Calculated properties

Sb1 Sc1 Se3, 2D form
functional: DFT-PBEsol
direction-averaged hole mass m_h (harmonic mean): 0.374 m_0

C4H6N2Se3 (P2_1/c), on the lattice of C4H6N2S3
functional: DFT (LDA)
direction-averaged hole mass m_h (harmonic mean): 2.358 m_0

Ag2 S1 Se3 Si1 Zn1 (Cm), +1.2% biaxial strain in the (001) plane
functional: DFT-r2SCAN
remark: doubtful
direction-averaged hole mass m_h (harmonic mean): 0.546 m_0

Ge1 Si5 (C222), +1.5% biaxial strain in the (001) plane
functional: rSCAN
direction-averaged hole mass m_h (harmonic mean): 0.205 m_0
E(ε) − E(0): 4.987 meV/atom
average in-plane stress (tensile positive): 2.552 GPa

gahnite (zinc aluminate), +1.5% shear strain between [001] and [110]
functional: DFT-r2SCAN
remark: doubtful
direction-averaged hole mass m_h (harmonic mean): 0.985 m_0

Na2LaReN4 (I-4)
functional: DFT-PBEsol
direction-averaged hole mass m_h (harmonic mean): 2.248 m_0

CdMg2ZnTe4 (Pmm2)
functional: DFT (LDA)
direction-averaged hole mass m_h (harmonic mean): 0.276 m_0

ordered Mg0.4Zn0.6S (I-4m2)
functional: MS1
direction-averaged hole mass m_h (harmonic mean): 0.568 m_0

Ge2 Si3 Sn1 (I-4m2)
functional: OFR2
direction-averaged hole mass m_h (harmonic mean): 0.141 m_0

Cs1 La1 Se1 Te1 (R3m)
functional: TPSS
direction-averaged hole mass m_h (harmonic mean): 0.591 m_0

Al1 K1 Se2 (C2/c)
functional: DFT-PBEsol
direction-averaged hole mass m_h (harmonic mean): 1.046 m_0

Bi2 O2 Se3 Sr2 (C2/m), +3% biaxial strain in the (001) plane
functional: DFT-PBEsol
remark: doubtful
direction-averaged hole mass m_h (harmonic mean): 0.357 m_0

C7H7ClO4 (P-1), at 0.5 GPa
functional: HSE06+D3(BJ)
remark: doubtful
direction-averaged hole mass m_h (harmonic mean): 4.309 m_0

Mg3ZnHg2S4Se2 (P1)
functional: r²SCAN-L
direction-averaged hole mass m_h (harmonic mean): 0.522 m_0

elemental nitrogen (Immm), at 1.5 GPa
functional: HSE06+D3
remark: doubtful: two programs disagree under rev-vdW-DF2
direction-averaged hole mass m_h (harmonic mean): 4.237 m_0

ordered InSe0.5S0.5, 2D form
functional: DFT-PBEsol
direction-averaged hole mass m_h (harmonic mean): 3.775 m_0

PtSeO4 (Cmcm), at 5 GPa
functional: DFT-PBEsol
direction-averaged hole mass m_h (harmonic mean): 1.800 m_0

C2As2F12N2Te4 (P21/c), at 2 GPa
functional: r²SCAN+D3(BJ)
remark: doubtful
direction-averaged hole mass m_h (harmonic mean): 2.703 m_0

ordered BeHg0.5Zn0.5Te0.5Se1.5 (Cm)
functional: DFT-r2SCAN
direction-averaged hole mass m_h (harmonic mean): 0.340 m_0

C8O4S2 (Pnnm)
functional: rVV10
direction-averaged hole mass m_h (harmonic mean): 1.278 m_0
shear modulus (VRH average): 8.73 GPa
modulus of elasticity (Hill average): 22.01 GPa
polycrystalline Poisson's ratio ν (Hill average): 0.261

C13H10N4O5 (C2), +3% biaxial strain in the (010) plane
functional: HISS
remark: doubtful
direction-averaged hole mass m_h (harmonic mean): 5.984 m_0

Al2 In1 Sb3 (Imm2), +1.5% shear strain between [010] and [100]
functional: DFT-PBEsol
direction-averaged hole mass m_h (harmonic mean): 0.123 m_0
E(ε) − E(0): 0.387 meV/atom
shearing stress: 0.267 GPa

As7 O12 Sb1 (P1)
functional: r²SCAN+D3(BJ)
remark: doubtful
direction-averaged hole mass m_h (harmonic mean): 2.353 m_0

Cs1 F6 Li1 Zr1 (P312), -3% biaxial strain in the (0001) plane
functional: revTPSS
direction-averaged hole mass m_h (harmonic mean): 2.363 m_0

B1 Cu2 In1 Te4 (I-4)
functional: DFT-PBEsol
direction-averaged hole mass m_h (harmonic mean): 0.154 m_0

Ge1 I4 Li2 (I4/mmm)
functional: BEEF-vdW
direction-averaged hole mass m_h (harmonic mean): 0.944 m_0

Co2 Ga1 Nb2 Sb1 (I-42d)
functional: DFT-PBEsol
direction-averaged hole mass m_h (harmonic mean): 0.503 m_0

tetragonal tungstia (P4/ncc), -1.5% uniaxial strain along [001]
functional: WC
remark: doubtful: the cell's symmetry or starting geometry may have kept it from a lower structure
direction-averaged hole mass m_h (harmonic mean): 1.535 m_0

ordered Mo0.75W0.25Te2 (Imm2), -0.8% uniaxial strain along [100]
functional: r²SCAN+rVV10
remark: doubtful
direction-averaged hole mass m_h (harmonic mean): 1.399 m_0

zinc-blende magnesium selenide, +2.25% shear strain between [001] and [110]
functional: GLLB-SC
direction-averaged hole mass m_h (harmonic mean): 0.631 m_0

Nb6 O16 Pb1 (Amm2)
functional: DFT-r2SCAN
remark: doubtful
direction-averaged hole mass m_h (harmonic mean): 1.975 m_0

phosphorus(III) fluoride (Ama2), -0.75% biaxial strain in the (100) plane
functional: PBEsol+D3
remark: doubtful
direction-averaged hole mass m_h (harmonic mean): 6.197 m_0